{"formula": "amorphous SiO2 with 1.4 free OH per nm²", "case": "reaction Si* + TiF4(g) → [1 Ti in Si's place]* + SiF4(g) at a top Si atom (originally bonded to 4 O), 1.45 nm² cell", "xc": "r2SCAN+rVV10", "remark": "not checked against measurements; one patch of a glass that a learned potential made; the site is in a strained three-membered ring; the surface is metastable, as it has a lower form", "conversion reaction energy [eV]": -0.41}
{"formula": "bare (010) surface of β-Ga2O3", "case": "reaction Ga* + Al(CH3)3(g) → [1 Al in Ga's place]* + Ga(CH3)3(g) at a top Ga atom (originally bonded to 3 O), 1.37 nm^2 surface supercell", "xc": "HSE06-D3(BJ)//r2SCAN+rVV10", "remark": "not checked against measurements; the surface is metastable, as it has a lower form", "conversion reaction energy [eV]": -2.40}
{"formula": "bare bixbyite In2O3(111) surface", "case": "reaction In* + GaCl3(g) → [1 Ga in In's place]* + InCl3(g) at a top In atom (originally bonded to 5 O), 1.78 nm^2 surface supercell", "xc": "ωB97M-V//r2SCAN+rVV10", "remark": "not checked against measurements", "conversion reaction energy [eV]": 0.24}
{"formula": "bare alpha-Fe2O3(01-12)", "case": "reaction Fe* + Al(CH3)3(g) → [1 Al in Fe's place]* + Fe(CH3)3(g) at a top Fe atom (originally bonded to 5 O), 1.35 nm^2 surface supercell", "xc": "ωB97M-V//r2SCAN+rVV10", "remark": "not checked against measurements", "conversion reaction energy [eV]": -0.47}
{"formula": "clean MgO(100) surface", "case": "reaction Mg* + Al(C2H5)3(g) → [1 Al in Mg's place, with 1 C2H5 adsorbed]* + Mg(C2H5)2(g) at a top Mg atom (originally bonded to 5 O), 1.41 nm^2 surface supercell", "xc": "RPBE//r2SCAN+rVV10", "remark": "not checked against measurements", "conversion reaction energy [eV]": 1.32}
{"formula": "clean NiO(100) surface", "case": "reaction Ni* + NbCl5(g) → [1 Nb in Ni's place, with 3 Cl adsorbed]* + NiCl2(g) at a top Ni atom (originally bonded to 5 O), 1.38 nm^2 surface supercell", "xc": "r2SCAN+rVV10", "remark": "not checked against measurements", "conversion reaction energy [eV]": -1.70}
{"formula": "bare (10-10) surface of wurtzite ZnO", "case": "reaction Zn* + TaCl5(g) → [1 Ta in Zn's place, with 3 Cl adsorbed]* + ZnCl2(g) at a top Zn atom (originally bonded to 3 O), 1.34 nm^2 surface supercell", "xc": "HSE06-D3(BJ)//r2SCAN+rVV10", "remark": "not checked against measurements", "conversion reaction energy [eV]": -4.37}
{"formula": "clean surface of amorphous Al2O3", "case": "reaction Al* + Ga(CH3)3(g) → [1 Ga in Al's place]* + Al(CH3)3(g) at a top Al atom (originally bonded to 3 O), 1.11 nm^2 surface supercell", "xc": "rev-vdW-DF2//r2SCAN+rVV10", "remark": "not checked against measurements; one patch of a glass that a learned potential made", "conversion reaction energy [eV]": 2.09}